Computed values

Task: estimate the hybrid DFT (HSE06) result for hexagonal Lu2MoN2O2 (P-6m2, No. 187) (at 2.5 gigapascals).
Answer: magnetic moment 0.22 μ_B/atom

Q: What does DFT (r2SCAN) give for trigonal Mn2STe (P3m1, No. 156) (remark: not the ground state)?
A: The magnetic moment is 2.50 μ_B/atom.

Q: What does DFT-PBE give for MnFeNi6 (Fm-3m) (-0.75% biaxial strain in the (001) plane)?
A: The magnetic moment is 1.23 μ_B/atom.

Task: estimate the rev-vdW-DF2 result for hexagonal MoReSe4 (P-6m2, No. 187).
Answer: magnetic moment 0.06 μ_B/atom

Task: estimate the LAK result for trigonal CaCrMoO6 (P312, No. 149) (same cell size and shape as CaTiMoO6).
Answer: magnetic moment 0.22 μ_B/atom

Task: estimate the DFT (r2SCAN) result for monoclinic Co3O5Sr2 (C2/m, No. 12).
Answer: magnetic moment 0.00 μ_B/atom

Task: estimate the WC result for MnS2 (Fd-3m) (+1.5% uniaxial strain along [111]).
Answer: magnetic moment 0.94 μ_B/atom

Q: What does vdW-DF2 give for tetragonal Cl4MnNi (P4/nbm, No. 125)?
A: The magnetic moment is 0.50 μ_B/atom.

Q: What does DFT (r2SCAN) give for monoclinic La2NiO6V (P21/c, No. 14)?
A: The magnetic moment is 0.30 μ_B/atom.

Q: What does DFT (r2SCAN) give for hexagonal Fe4TaY (P-6m2, No. 187) (ferromagnetically ordered)?
A: The magnetic moment is 1.25 μ_B/atom.

Experimentally, CuCr2S4 (spinel, Fd-3m) at ambient pressure has a saturation moment per atom of 0.657 μB (4.5 K).
Q: What does DFT (r2SCAN) give for thiospinel copper thiochromite (at 5 gigapascals)?
A: The magnetic moment is 0.73 μ_B/atom.

Task: estimate the DFT-PBE result for tetragonal CdFeTe2 (P-4m2, No. 115) (+3% isotropic strain within the (001) plane).
Answer: magnetic moment 0.00 μ_B/atom